Computed values

crystal; symmetry; expt.; functional; result
WSb₂O₆; P2₁, no. 4; WSb2O6 (tungstibite, P21212): refractive index 2.285 (single crystal, at 589 nm, least principal value); r2SCAN shifted to the HSE06 gap; "refractive index at long wavelengths 2.31; electronic permittivity 5.32; refractive index at 589 nm 2.42; birefringence at long wavelengths 0.217; birefringence at 589 nm 0.280; onset of direct absorption at 1 per μm 3.25 eV"
CsH₂PO₄; P2₁/c, no. 14; CsH2PO4 (P21/m): refractive index 1.508 (at 589 nm, least principal value, optical microscopy); r2SCAN shifted to the HSE06 gap; "refractive index at long wavelengths 1.53; electronic permittivity 2.35; refractive index at 589 nm 1.54; birefringence at long wavelengths 0.023; birefringence at 589 nm 0.024; Abbe number 81"
beta-Zn₂P₂O₇; -; -; r2SCAN shifted to the HSE06 gap; "refractive index at long wavelengths 1.69; electronic permittivity 2.87; refractive index at 589 nm 1.71; birefringence at long wavelengths 0.023; birefringence at 589 nm 0.024; Abbe number 76"
Na₂ScPuSe₄; P2/m, no. 10; -; r2SCAN+rVV10 shifted to the HSE06 gap; "refractive index at long wavelengths 2.51; electronic permittivity 6.30; refractive index at 589 nm 2.88; birefringence at long wavelengths 0.302; birefringence at 589 nm 0.715; onset of direct absorption at 1 per μm 1.84 eV"
TlCdVF6; Imma; -; r2SCAN+U shifted to the HSE06 gap; "refractive index at long wavelengths 1.63; electronic permittivity 2.67; refractive index at 589 nm 1.65; birefringence at long wavelengths 0.042; birefringence at 589 nm 0.045; Abbe number 46"
C₈H₅NO₅; P2₁/c, no. 14; -; r2SCAN+rVV10 shifted to the HSE06 gap; "refractive index at long wavelengths 1.89; electronic permittivity 3.59; refractive index at 589 nm 2.02; birefringence at long wavelengths 0.565; birefringence at 589 nm 0.750; Abbe number 7.2"
BaSrS₂; R3̄m, no. 166; -; r2SCAN+rVV10 shifted to the HSE06 gap; "refractive index at long wavelengths 2.09; electronic permittivity 4.38; refractive index at 589 nm 2.18; birefringence at long wavelengths 0.004; birefringence at 589 nm 0.006; Abbe number 16"
Pb₂UCl₈; C2/m, no. 12; -; r2SCAN+rVV10 shifted to the HSE06 gap; "refractive index at long wavelengths 1.88; electronic permittivity 3.52; refractive index at 589 nm 1.91; birefringence at long wavelengths 0.081; birefringence at 589 nm 0.089; Abbe number 32"
SrMgGe₂O₆; C2/c, no. 15; -; r2SCAN shifted to the HSE06 gap; "refractive index at long wavelengths 1.75; electronic permittivity 3.05; refractive index at 589 nm 1.77; birefringence at long wavelengths 0.036; birefringence at 589 nm 0.037; Abbe number 51"
CaBi₂O₅; Pbca, no. 61; -; r2SCAN shifted to the HSE06 gap; "refractive index at long wavelengths 2.22; electronic permittivity 4.93; refractive index at 589 nm 2.41; birefringence at long wavelengths 0.094; birefringence at 589 nm 0.196; onset of direct absorption at 1 per μm 2.27 eV"
CuMg₁₄AlO₁₆; P4/mmm, no. 123; -; r2SCAN shifted to the HSE06 gap; "refractive index at long wavelengths 1.71; electronic permittivity 2.92; refractive index at 589 nm 1.73; birefringence at long wavelengths 0.008; birefringence at 589 nm 0.011; onset of direct absorption at 1 per μm 4.23 eV"
K2NiF4-type Rb₂MnF₄; -; -; r2SCAN+U shifted to the HSE06 gap; "refractive index at long wavelengths 1.47; electronic permittivity 2.16; refractive index at 589 nm 1.48; birefringence at long wavelengths 0.001; birefringence at 589 nm 0.001; Abbe number 81"